{"compound": "gold aluminum sulfide (AuAlS2)", "space_group": "P4_2/m", "method": "LDA", "average electron effective mass [mₑ]": 0.41}
{"compound": "CaMg5N2Bi2", "space_group": "I4/mmm", "method": "PBEsol", "average electron effective mass [mₑ]": 0.04}
{"compound": "ScSb2Se2S2Br", "space_group": "C2/m", "method": "PBEsol", "average electron effective mass [mₑ]": 0.56}
{"compound": "Sn2HfS2Se4", "space_group": "P3m1", "method": "rVV10", "average electron effective mass [mₑ]": 0.44}
{"compound": "Ca3ZnN2O", "space_group": "P4/mmm", "method": "r2SCAN", "average electron effective mass [mₑ]": 1.03}
{"compound": "La2PbSnO6", "space_group": "R-3", "method": "PBEsol", "average electron effective mass [mₑ]": 0.96}
{"compound": "BaCa2SiO5", "space_group": "P-42m", "method": "PBEsol", "average electron effective mass [mₑ]": 0.42}
{"compound": "Nb-Ru-Ni-Sn compound Nb2RuNiSn2", "space_group": "I-42d", "method": "PBEsol", "remark": "doubtful: the gap is so narrow that the bands may be inverted", "average electron effective mass [mₑ]": 0.69}